First-principles data

r2SCAN meta-GGA run on Cs2Cu2SnO4 (space group #5) finished: formation energy = -1.22 eV per atom